First-principles data

r2SCAN gives a Σ3(111) tungsten grain boundary in its second configuration, with the compressed atomic site left vacant an energy of segregation per defect of -4.24 eV, a GB energy of 2.70 J m⁻², a volume expansion per unit boundary area of 0.333 Å and a specific resistance γR of 1.078 fΩ m².
a tunnelling model on HSE06 + SOC predicts that an amorphous Ti0.50Si0.50 contact on Si (wide sample 4) with B in place of the Si atom at site 1 in the film (adjacent to 2 Ti and 4 Si) has a base-10 logarithm of the contact resistivity in Ω·cm² of -8.07.
the mean of r2SCAN and BEEF-vdW gives the O/Ni(111) system after a total O2 exposure of 3 L at T = 350 K an E_ads of the last O atoms of -2.38 eV and a mean Ead of atomic oxygen of -2.41 eV.
HSE06 + SOC predicts that C for Ge in plane 1 (site 6, with 1 Ti, 1 Ge and 2 Si as neighbours) at a contact of amorphous Ti0.50(Si,Ge)0.50 on Si0.5Ge0.5, wide sample 6 has an energy of segregation from the bulk of -0.62 eV and a change in n-type Schottky barrier height of -0.071 eV.
r2SCAN gives the Σ13(134) boundary of Rh with Si occupying interstitial position 1 an energy of segregation per defect of -1.50 eV, a GB energy of 0.96 J m⁻², a volume expansion per unit boundary area of 0.555 Å and a specific resistance γR of 0.494 fΩ m².
r2SCAN (our DFT code, four layers) gives chemisorbed oxygen on two monolayers of Co on Ni(111) at -2% strain an E_ads(O) at 1/4 ML of -2.62 eV and a differential Ead of O (θ from 1/4 to 1/2 ML) of -1.56 eV.
r2SCAN (VASP, on a learned potential's structure, cutoff ev: 450, mesh ang: 32, semicore: True) gives a Σ7(123) grain boundary in Mo with O in hole 1 an energy of segregation per defect of -2.65 eV.
ωB97M-V (Psi4, def2-TZVPD, basis: def2-QZVPPD) predicts that the (H3C)3Si–OCF3 molecular system has a reaction energy with a CF radical of -2.161 eV.
HSE06 + SOC predicts that silicon contacted by amorphous Ti0.50Si0.50 (sample 1) with Sn in place of Si at site 1 of plane 2 (4 neighboring Si atoms) has an energy of segregation from the bulk of -0.13 eV and a change in n-type Schottky barrier height of 0.122 eV.
r2SCAN gives a Σ9(221) boundary in cobalt with fluorine substituting for the host atom at the large-volume site a volume expansion per unit boundary area of 0.784 Å and a specific resistance γR of 1.082 fΩ m².
kinetic Monte Carlo on BEEF-vdW (VASP) predicts that oxygen on Nb(110), after 13.1 L of O2 at 400 K has a θO of 0.85 ML.
LDA (CP2K, unrelaxed, basis: double-ζ polarised, grid ry: 600, mesh ang: 30, reach ang: 12, transmission mesh ang: 130) predicts that a (11-22)-plane grain boundary in elemental Ru has a specific resistance γR of 0.401 fΩ m².
r2SCAN (VASP, relaxed, arrangements: 3) predicts that C migration along the NH–Si⁴⁺–O path (NH replacing O) at the Si(110)/SiO2 interface under -3.5% strain (model A, around site 17, Si–O–Si angles of 135° and 117°) has an E_form vs. the atom in crystalline Si of 3.27 eV.
the mean of r2SCAN and BEEF-vdW gives adsorbed oxygen on a single-layer Re skin on Ru(0001) (slab strained by +2%) an incremental adsorption energy of O from 1/2 to 1 ML coverage of -3.05 eV and a layer inversion energy for the two outermost layers under adsorbed oxygen of 0.055 eV per atom.
r2SCAN (our DFT code, free layers: 2, k points: 12, layers: 4) gives O2 on a clean Rh monolayer on Ir(111) (remark: may be unconverged) a work function of the surface without the incoming O2 of 5.08 eV.
HSE06 + SOC gives Si0.5Ge0.5 contacted by an amorphous Ti0.33(Si,Ge)0.67 film incorporating boron on silicon site 2 (adjacent to 2 Ti, 1 Ge and 2 Si, sample 2) an energy of segregation from the bulk of -0.42 eV and a change in n-type Schottky barrier height of 0.04 eV.